{"formula": "La2Ir", "sg": "Pnnm", "xc": "r2SCAN", "D(E) averaged from about 0.4 eV below to about 0.4 eV above E_F [states/eV per atom]": 0.850, "direction-averaged Drude plasma frequency [eV]": 2.880, "product of resistivity and electron mean free path, averaged over directions [10⁻¹⁶ Ω m²]": 22.95}
{"formula": "ordered InP0.25Sb0.75", "sg": "P3m1", "xc": "HSE06", "lowest zone-centre optic mode frequency (negative when imaginary) [1/cm]": 30.77}
{"formula": "LaAlGe2", "sg": "P-3m1", "xc": "LDA", "D(E) averaged from about 0.2 eV below to about 0.2 eV above E_F [states/eV per atom]": 0.373}
{"formula": "GeSi4", "sg": "I-4m2", "case": "at 0.5 GPa", "xc": "evGW@r2SCAN", "calculated energy band gap [eV]": 1.12, "experiment": "Si0.8Ge0.2 (alloy, amorphous): optical gap = 1.62 eV (film, hydrogenated (a-Si1-xGex:H), glow discharge)"}
{"formula": "Be2AsN3", "sg": "Cmc2_1", "xc": "LDA", "E_f [eV/atom]": -0.81}
{"formula": "GaAl3N4", "sg": "P3m1", "case": "-1.2% uniaxial strain along [0001]", "xc": "r2SCAN", "remark": "without LO-TO splitting", "top zone-centre optical mode [1/cm]": 844}
{"formula": "RhCuGa2", "sg": "I-4m2", "case": "constrained to the CoCuGa2 lattice", "xc": "HSE06", "lowest zone-centre optic mode frequency (negative when imaginary) [1/cm]": 113.3}
{"formula": "Sr3ZnGe3Si2", "sg": "P-62m", "xc": "PBEsol", "remark": "without LO-TO splitting", "top zone-centre optical mode [1/cm]": 246}
{"formula": "InGaAlVAs4", "sg": "Pm", "xc": "B1WC", "calculated energy band gap [eV]": 1.12}
{"formula": "Sc2MnNbO7", "sg": "Cm", "xc": "PBEsol", "isotropic shear modulus μ (Hill approximation) [GPa]": 44.04, "VRH-averaged elastic modulus E [GPa]": 117.5, "maximum local spin moment [μ_B]": 3.071, "Voigt-Reuss-Hill Poisson ratio ν_VRH": 0.334, "speed of sound (longitudinal, polycrystalline) [km s⁻¹]": 6.666, "v_t (polycrystal) [km s⁻¹]": 3.330}
{"formula": "AgLaF4", "sg": "P4/mmm", "xc": "LDA", "elastic tensor component C33 [GPa]": 109.1, "elastic tensor component C44 [GPa]": 15.04, "Voigt-Reuss-Hill Poisson ratio ν_VRH": 0.375, "speed of sound (longitudinal, polycrystalline) [km s⁻¹]": 4.500, "v_t (polycrystal) [km s⁻¹]": 2.010, "θ_D^el [K]": 274.6}
{"formula": "HfZr5N6", "sg": "P4/mmm", "xc": "r2SCAN", "calculated energy band gap [eV]": 0.00}